First-principles data

Hf2WPd [P4/mmm] was studied in HSE06, where its mean atomic volume equals 18.3 A^3/atom.
Cs2ZnSi [Cmcm] was studied in AM05, where its mean atomic volume equals 37.3 A^3/atom.